r²SCAN+rVV10 run on hydroxylated α-cristobalite SiO2(101) (single silanols, 4.9 OH/nm²), loss peak (mostly the O-H stretch of weakly hydrogen-bonded OH bonded to Si; the lower in wavenumber of 2 such) in the infrared difference spectrum (after less before, reacting groups only, field normal to the surface, 20 cm-1 line width) of the step O-H* + Hf(OiPr)4 → O-Hf(OiPr)3* + iPrOH, simulation cell of 1.6 nm² (remark: such values missed their lab check in r2SCAN+rVV10; the product may have lower forms) finished: harmonic wavenumber = 3695 cm-1
r²SCAN+rVV10 run on otherwise adsorbate-free Si(001)(2×1), band of the Si-H stretch of SiH bonded to two Si and Sn (one mode per cell) at the reacting site before the step H* + H* → H2(g) (at the two atoms of one dimer (Si-H and Sn-H)), simulation cell of 2.4 nm² finished: harmonic wavenumber = 2166 cm-1, anharmonic wavenumber (Morse estimate) = 2086 cm-1, harmonic wavenumber with D in place of H = 1558 cm-1